DFT results

Crystal, Case, Functional, Remark, Thermodynamically stable charge state with EF at the 4H-SiC valence band maximum [e], Equilibrium charge state at EF = EC in 4H-SiC [e]
near-interface H interstitial in nitrided SiO2/4H-SiC on the polar faces, "4.9 Å into the 4H-SiC from interface 1, the Si face, (0001), of 4H-SiC against nitrided SiO2, bonded to 1 C + 1 Si at charge +1, bonded to 4 Si at charge -1", HISS, one site in one model; shallow levels aren't counted; its depth differs with its charge, 1, -1